Calculated properties

β-Si₃N₄(0001) bearing 6.0 NH₂ groups and 6.0 NH groups per nm², reaction N-Hf(NEtMe)3* + NH3 → N-Hf(NH2)(NEtMe)2* + HNEtMe (co-reactant's ligand exchange; following N-H* + Hf(NEtMe)4 → N-Hf(NEtMe)3* + HNEtMe; the grafted Hf is bonded to one NH and one NH2 of the surface), 1.50 nm² cell; r²SCAN+rVV10; ΔZPE‡ (transition state minus adsorbed state): -0.16 eV; zero-point correction to ETS, with the separated reactants as the zero of energy: -0.06 eV; zero-point vibrational energy (ZPVE) correction to the adsorption energy of the reactant before it reacts: 0.10 eV; zero-point energy correction to the reaction energy from the separated reactants to the separated products: 0.05 eV
theta-Al₂O₃ [C2/m, no. 12], hydrogen–fluorine defect pair (Hᵢ–F_O), in its lowest form at each charge; DD-r²SCAN (remark: not checked against measurements); (0/2-) charge transition level above the VBM: 7.92 eV; pressure coefficient of the (0/-2) transition level relative to the valence band maximum: 15 meV/GPa; pressure coefficient of the (0/-2) transition level relative to the conduction band, as depth below the CBM: 30 meV/GPa
InGaZnO₄ (amorphous, quench rate = 270 K/ps), O atom (of a hydroxyl; neighbours Ga at 1.93 Å (which has 4 O), Zn at 2.00 Å (4 O), Ga at 2.29 Å (5 O); H at 0.968 Å; 0.97 Å from the defect) at interstitial H (charge +1; as a hydroxyl; nearest metals Ga at 2.5 Å, Zn at 2.5 Å, Ga at 2.7 Å, Ga at 3.4 Å and In at 3.4 Å); r²SCAN ΔSCF (remark: a learned potential made the glass; without the cell's charged background, about 0.2 eV higher per unit of positive charge); ΔBE(O 1s) relative to the O mean in the defect-free film: 2.48 eV
RuSi (ruthenium silicide) [Pm3̄m, no. 221], randomly placed Ru vacancies, 6.1 per 100 lattice sites, or 12% of the Ru sites; DFT-PBEsol; DOS at EF: 0.23 states/(eV atom)
SiH₃N(CH₃)₂ adsorbed on tetragonal MoSi₂(110) with mixed Mo/Si termination; detailed balance with unit sticking on rev-vdW-DF2 (remark: this method missed its lab check on binding energies; some starts fell apart, so it may be short-lived); log10 k_des(200 °C) in s⁻¹: -0.5; log10 k_des(300 °C) in s⁻¹: 2.7; log10 k_des(400 °C) in s⁻¹: 5.0
zinc-blende Si₀.₅Ge₀.₅ [F4̄3m, no. 216], gallium diffusing interstitially, an ordered alloy, path: the lowest for long-range travel, charge +1; DFT-PBEsol (remark: not checked against measurements); lowest eigenvalue of the saddle-point elastic dipole tensor relative to the orientation-averaged ground state (positive for lattice expansion): -7.6 eV; second-largest eigenvalue of the migration dipole tensor P_sad − ⟨Pgs⟩, ground state averaged over its orientations, positive sign for dilation: 6.2 eV; largest principal value of the saddle-point elastic dipole tensor relative to the orientationally averaged ground-state dipole tensor (positive for lattice expansion): 6.2 eV
bare W(110) surface relative to amorphous SiO₂ with 4.1 OH nm⁻², initial uptake of TaCl5 after the inhibitor aniline (100 Pa; a layer with a one-molecule gap in each cell wherever it stays), precursor at 10 Pa; transition-state theory on rev-vdW-DF2//r²SCAN+rVV10 (no better than guessing on published processes) (remark: this method missed its lab check on sticking probabilities; first steps on ideal surfaces, not a film's selectivity; one patch of a glass that a learned potential made; the slab has a lower form; this approach missed its lab check on selectivity; uptake on W(110) may be too high); log10 of the ratio of the uptake rate on W(110) to that on SiO₂ at 250 °C: 0.4; log10 of the ratio of the uptake rate on W(110) to that on SiO₂ at 400 °C: 0.8; log10 of the ratio of the uptake rate on W(110) to that on SiO₂ at 550 °C: 1.0
an As dangling bond (backed by three Ga) near the interface of HfO2 on GaAs(110), 1.1 Å into the GaAs from interface 2, the lower (110) face of GaAs against HfO2; HISS (remark: one site in one model; one charge is only metastable; the same calculation in HSE06 failed its lab check on Si and SiC); thermodynamic charge transition level ε(+1/0) referenced to the GaAs valence band maximum: -0.61 eV
single Mo adatom on Si(111), with one CH3 on each top Si atom, unreacted with the surface; DFT-PBEsol (remark: the same calculation in r2SCAN+rVV10 missed its lab check; an atom lies within the surface); single-atom adsorption strength relative to the gas-phase atom (higher = more strongly bound): 3.44 eV
amorphous In-Ga-Zn oxide (In:Ga:Zn = 2:1:1), O atom (bonded to 2 Ga and 2 Zn; 3.14 Å from the defect) at an O vacancy holding one H (charge +1; as H on metal; the missing O was bonded to 2 Ga and 1 Zn; nearest metals Ga at 1.8 Å, Zn at 1.9 Å, Ga at 2.6 Å, Ga at 2.7 Å and Ga at 3.7 Å); LAK on r²SCAN geometries (remark: such values missed their lab check; a learned potential made the glass); nuclear quadrupole coupling constant C_Q of ¹⁷O: -3.16 MHz
K–Tl pair (neutral atoms, isolated), lowest electronic state found, head-on collision, by centre-of-mass energy; scalar-relativistic Hartree-Fock (remark: not checked against measurements; lacks spin-orbit coupling, which matters here); internuclear separation at closest approach for E = 1 eV: 2.624 Å; internuclear separation at closest approach for E = 3 eV: 2.248 Å; internuclear separation at closest approach for E = 10 eV: 1.848 Å; internuclear separation at closest approach for E = 30 eV: 1.502 Å; internuclear separation at closest approach for E = 100 eV: 1.157 Å
cluster of 4 molybdenum atoms on adsorbate-free CoSi₂(111) whose surface is a Si-Co-Si trilayer, lowest heaped or upright form; r²SCAN+rVV10; minimum intra-cluster Mo-Mo bond length: 2.44 Å; closest contact with a surface Si atom: 2.44 Å; cluster charge by Bader (QTAIM) partitioning: 1.38 e; cluster-projected net spin moment, Hirshfeld scheme: 0.5 μ_B; E_adh (vs. isolated cluster at its as-adsorbed geometry, positive if bound): 15.09 eV
NH2 adsorbed on Mo(110) precovered with 1.7 (Cp) per nm², 1.75 nm² cell; rev-vdW-DF2; smallest bond length between N of the adsorbate and Mo of the surface: 2.17 Å; intramolecular N–H bond length of the adsorbed species: 1.02 Å
wurtzite AlN [P6₃mc, no. 186], rhenium replacing aluminum, in its lowest form at each charge; DFT-r2SCAN (remark: not checked against measurements); relaxation volume in charge state 0: 4.2 Å^3; rate of change of formation energy with (001) in-plane biaxial tensile strain at charge 0: -160 meV/%; ∂E_form/∂ε for [100] uniaxial loading with free lateral relaxation, tensile strain positive, charge 0: -57 meV/%
amorphous oxide of In and Ga in the atomic ratio 1:1, O atom (bonded to 3 Ga; 3.92 Å from the defect) at interstitial H (charge -1; as H on metal; nearest metals Ga at 1.6 Å, Ga at 2.0 Å, Ga at 2.8 Å, In at 3.2 Å and In at 3.2 Å); DFT-r2SCAN (remark: such values missed their lab check; a learned potential made the glass; usually not the lowest form at this charge); nuclear quadrupole coupling constant C_Q of ¹⁷O: 5.33 MHz; quadrupolar asymmetry: 0.48
cubic diamond (C), substitutional chlorine, charge +1, no free-carrier scattering; HSE06 (partly with r²SCAN force constants) + T-matrix and Boltzmann transport (remark: the same calculation in r2SCAN missed its lab check on dopants that give free carriers; from a small supercell, whose images affect the defect strongly); n_defect for a 10% reduction in κL at 300 K: 9.2e+17 per cm³; n_defect for a 50% reduction in κL at 300 K: 1.3e+19 per cm³
a single Ir adatom on Co(0001) under 3% of biaxial compression; RPBE; shortest interatomic distance to Co at the top of the lowest hopping barrier: 2.32 Å; adatom z coordinate at the saddle point of the easiest hop, with the clean surface's topmost atom at z = 0: 1.88 Å; QTAIM (Bader) charge at the saddle point of the lowest-barrier hop: -0.43 e; absolute value of the Hirshfeld-projected spin moment on the adatom, easiest-hop TS: 1.44 μ_B
amorphous SiO2 with 4.1 OH per nm², methylsilane adsorbed, 1.45 nm² cell; transition-state theory on rev-vdW-DF2//r²SCAN+rVV10 (remark: not checked against measurements; one patch of a glass that a learned potential made; the slab has a lower form); molecular desorption activation energy from the local Arrhenius slope at 250 °C: 0.37 eV; 150 °C rate constant for desorption as the intact molecule, as log10(k/s⁻¹): 10.6; 250 °C rate constant for desorption as the intact molecule, as log10(k/s⁻¹): 11.4; 350 °C rate constant for desorption as the intact molecule, as log10(k/s⁻¹): 12.0; 450 °C rate constant for desorption as the intact molecule, as log10(k/s⁻¹): 12.4
single Ti adatom on the Si-terminated surface of the FeB-type TiSi(100) slab, ideal cut, lowest-energy termination; DFT-PBEsol (remark: the same calculation in r2SCAN missed its lab check on pure metals' adatoms; uses lower magnetic states in which it wasn't relaxed; this ideal face wouldn't be stable in equilibrium); hopping barrier along [010]: 1.40 eV
gas-phase reaction [AlEt3]2 → 2 AlEt3; a collision-limit estimate on ωB97M-V//PBE0-D3(BJ) (remark: not checked against measurements); upper-bound log10 k(p→∞) at 200 °C, with k in s⁻¹: 10.1; upper-bound log10 k(p→∞) at 300 °C, with k in s⁻¹: 11.8; upper-bound log10 k(p→∞) at 400 °C, with k in s⁻¹: 13.0
3C-SiC, gold replacing carbon, charge +3, no free-carrier scattering, 1e20 defects/cm³; r²SCAN + T-matrix and Boltzmann transport (remark: this method missed its lab check on dopants that give free carriers; the defect's scattering is probably a little low); LTC at 300 K with the defect modelled solely by changes in interatomic force constants: 266 W/(m K)
Ru(0001), with a quarter layer of O in hcp hollows (2×2), reaction SiH3(NiPr2) → SiH3* + NiPr2* (dissociative adsorption), 1.01 nm² cell; r²SCAN+rVV10; qB(reacting Si, TS): 2.48 e; qB(reacting N, TS): -1.01 e
Ca–Cr pair (neutral atoms, isolated), lowest electronic state found, relative to the separate atoms; scalar-relativistic MP2 (remark: not checked against measurements); interaction energy at a separation of 0.25 Å: 5734.7 eV; interaction energy at a separation of 0.3 Å: 3742.1 eV; interaction energy at a separation of 0.35 Å: 2518.3 eV; interaction energy at a separation of 0.4 Å: 1751.0 eV; interaction energy at a separation of 0.45 Å: 1262.0 eV; interaction energy at a separation of 0.5 Å: 939.6 eV
an adlayer of NH2 on Si-terminated tetragonal WSi2(112), 1.24 nm² cell; optB88-vdW//rev-vdW-DF2 (remark: not checked against measurements; the surface itself rearranges; may be far too high, as forms that rebuild the surface were set aside); integral formation energy per adsorbate at 16.9 nm⁻², NH₃(g)/H₂(g) references: -0.22 eV